Computed values

In<sub>4</sub>CdAs<sub>4</sub>S [R3m, no. 160], C<sub>As</sub> center, site 3a at 0 0 0.75, in the growth that favours it most; r2SCAN+rVV10 with HSE06 band edges; formation energy with Fermi level in mid gap: 2.23 eV
w-AlN, Sb<sub>Al</sub> center; DD-RSH-CAM (remark: further charges may be stable); transition level above valence band (+2/0): 3.99 eV; transition level below conduction band (+2/0): 2.48 eV; transition level above valence band (0/-2): 5.41 eV; transition level below conduction band (0/-2): 1.06 eV; transition level above valence band (-2/-4): 6.27 eV; transition level below conduction band (-2/-4): 0.20 eV
α-NaSbS<sub>2</sub>, Sb<sub>Na</sub> center, in the growth that favours it most; r2SCAN with HSE06 band edges (remark: further charges may be stable); formation energy with Fermi level in mid gap: 0.95 eV
ferroelectric orthorhombic HfO<sub>2</sub>, La<sub>Hf</sub>-Y<sub>Hf</sub> associate; PBE0 (remark: the host may rearrange around La_Hf–Y_Hf(+1)); transition level above valence band (+1/0): 0.94 eV
ruthenium silicide Ru<sub>5</sub>Si<sub>3</sub> [Pbam, no. 55], (100) surface plane, top layer a half layer of RuSi, then Si; DFT (r2SCAN); work function: 4.6 eV
(10-1)-oriented Ba<sub>5</sub>B<sub>4</sub>O<sub>10</sub>F<sub>2</sub> surface [C2/c, no. 15], top layer Ba, then O; DFT (r2SCAN); outer atoms move out from slab middle (Ba): -0.11 Å
(10-3)-oriented Ca<sub>2</sub>B<sub>2</sub>O<sub>5</sub> surface [P2<sub>1</sub>/c, no. 14], top layer O (out of CaBO<sub>4</sub>), then CaBO<sub>3</sub> (out of CaBO<sub>4</sub>) and CaBO; DFT (r2SCAN); filled surface states above valence top: 0.30 eV; empty surface states below conduction bottom: 0.37 eV; tensile surface stress averaged over directions: 0.3 N/m
BaPt2P3 [P21/c], interstitial H, in the growth that favours it most; r2SCAN with HSE06 band edges; formation energy with Fermi level in mid gap: 0.76 eV
Ca-Al compound Ca<sub>8</sub>Al<sub>3</sub> [P-1, no. 2], (1-10) surface plane, top layer Ca, then Ca<sub>2</sub>Al<sub>2</sub>; DFT (r2SCAN); work function: 3.0 eV
lanthanum iron oxide La<sub>3</sub>FeO<sub>7</sub> [Cmcm, no. 63]; DFT (r2SCAN); magnetisation: 0.23 T
wollastonite (CaSiO<sub>3</sub>) [P-1, no. 2], neutral v<sub>O</sub> center, site 2i at 0.23 0.13 0.52, O-rich; DFT (r2SCAN); unrelaxed formation energy: 6.20 eV; change of net moment: 0.0 μB
praseodymium holmium sulfide PrHo<sub>3</sub>S<sub>6</sub> [P2<sub>1</sub>/m, no. 11], S<sub>i</sub> center, in the growth that favours it most; r2SCAN with HSE06 band edges (remark: further charges may be stable); formation energy with Fermi level in mid gap: 1.10 eV
GaCdON [Pca2<sub>1</sub>, no. 29], C<sub>O</sub> center; hybrid DFT (HSE06); transition level above valence band (+4/+2): 0.45 eV; transition level below conduction band (+4/+2): 1.21 eV
dysprosium copper germanide Dy<sub>2</sub>CuGe<sub>6</sub> [Amm2, no. 38], (001) surface plane, top layer 2 Ge, then 2 Ge and Cu and, on the other side, top layer Dy, then Ge; DFT (r2SCAN); mean surface energy: 1.14 J/m²; mean tensile surface stress averaged over directions: 0.5 N/m
silver bismuth oxide Ag<sub>25</sub>Bi<sub>3</sub>O<sub>18</sub> [P-3, no. 147], F<sub>O</sub> center, site 6g at 0.16 0.46 0.06, in equilibrium with the phases into which the crystal would decompose; r2SCAN with HSE06 band edges (remark: further charges may be stable); formation energy with Fermi level at valence band top (charge +1): -0.28 eV
Ag<sub>2</sub>B<sub>2</sub>SeS<sub>3</sub> [C2, no. 5], Se<sub>B</sub> center, in the growth that favours it most; r2SCAN with HSE06 band edges; formation energy with Fermi level at valence band top (charge +2): 2.05 eV; formation energy with Fermi level at valence band top (charge +1): 1.65 eV; formation energy with Fermi level at valence band top (charge 0): 2.29 eV; formation energy with Fermi level at valence band top (charge -1): 3.11 eV; formation energy with Fermi level at valence band top (charge -2): 5.11 eV; formation energy with Fermi level at valence band top (charge -3): 7.19 eV
Gd<sub>2</sub>Ti<sub>1.25</sub>Sn<sub>0.75</sub>O<sub>7</sub> [Fd-3m, no. 227], random solid solution; hybrid DFT (HSE06); calculated band gap: 4.8 eV
Mg30CdZnO32 [P4/mmm], (100) surface, ending in Mg6CdZnO8 over Mg8O8, from the bulk band edges; hybrid DFT (HSE06); ionization potential: 5.3 eV
copper selenide Cu<sub>2</sub>Se<sub>3</sub> [Fdd2, no. 43], (130) surface plane, top layer Cu, then Se; DFT (r2SCAN); outer atoms move out from slab middle (Cu): -1.53 Å
InAlO3 [P63/mmc], O vacancy, site 4f at 1/3 2/3 0.09; DD-RSH-CAM (remark: further charges may be stable); transition level above valence band (+2/+1): 3.54 eV; transition level below conduction band (+2/+1): 2.00 eV; transition level above valence band (+1/0): 3.83 eV; transition level below conduction band (+1/0): 1.72 eV
cadmium zinc oxide Cd<sub>3</sub>ZnO<sub>4</sub> [Pmn2<sub>1</sub>, no. 31], (010) surface plane, top layer Cd<sub>2</sub>O<sub>2</sub>, then CdZnO; DFT (r2SCAN); outer atoms move out from slab middle (O): -0.01 Å; outer atoms move out from slab middle (Cd): -0.32 Å
TaFe<sub>x</sub>Ru<sub>1−x</sub>P (x = 0.25) [Pnma, no. 62], random solid solution; DFT (r2SCAN); energy of formation: -0.8 eV per atom
NaCl-type BaO, O<sub>i</sub> center, in the growth that favours it most; r2SCAN with HSE06 band edges (remark: further charges may be stable); formation energy with Fermi level in mid gap: 0.78 eV
(001)-oriented CoCu<sub>2</sub>Sr<sub>2</sub>O<sub>2</sub>S<sub>2</sub> surface [I4/mmm, no. 139], top layer a half layer of Cu, then S, from the bulk band edges; DFT (r2SCAN); electron affinity: 3.7 eV
wurtzite ZnO, Ag<sub>Zn</sub>-N<sub>O</sub> associate; PBE0 (remark: the host may rearrange around N_O(+3)); binding energy (positive if they attract) (Ag_Zn(0) + N_O(+3) → Ag_Zn–N_O(+3)): 1.56 eV
AgAl(S<sub>1−x</sub>Se<sub>x</sub>)<sub>2</sub> (x = 0.896) [I-42d, no. 122], random solid solution; DFT (r2SCAN); mean nearest neighbour distances (Ag–S): 2.56 Å; mean nearest neighbour distances (Ag–Se): 2.67 Å; mean nearest neighbour distances (Al–S): 2.28 Å; mean nearest neighbour distances (Al–Se): 2.39 Å
calcium aluminum arsenide Ca<sub>3</sub>Al<sub>2</sub>As<sub>4</sub> [C2/c, no. 15], As<sub>i</sub> center, in the growth that favours it most; r2SCAN with HSE06 band edges; formation energy with Fermi level in mid gap: 0.99 eV
La2O2Se [P-3m1], N on Se's site; r2SCAN with HSE06 band edges; transition level above valence band (+1/0): 0.71 eV; transition level below conduction band (+1/0): 2.67 eV; transition level above valence band (0/-1): 1.05 eV; transition level below conduction band (0/-1): 2.33 eV
(101)-oriented NbP<sub>2</sub>S<sub>8</sub> surface [P-4n2, no. 118], top layer a half layer of S, then S, from the bulk band edges; hybrid DFT (HSE06); electron affinity: 4.0 eV
calcium gallium antimonide Ca<sub>5</sub>Ga<sub>2</sub>Sb<sub>6</sub> [Pbam, no. 55], H<sub>i</sub> center, in the growth that favours it most; r2SCAN+rVV10 with HSE06 band edges; formation energy with Fermi level in mid gap: 1.25 eV
Ba-Sn compound Ba<sub>2</sub>Sn [Fm-3m, no. 225], v<sub>Ba</sub> migration, ion charge: 2, path: the easiest; r2SCAN on a learned potential's paths; migration barrier: 0.53 eV
ZnBaP<sub>2</sub>O<sub>7</sub> [P-1, no. 2], Li<sub>Zn</sub> center, in the growth that favours it most; r2SCAN with HSE06 band edges (remark: further charges may be stable); formation energy with Fermi level at valence band top (charge 0): 0.98 eV; formation energy with Fermi level at valence band top (charge -1): 2.68 eV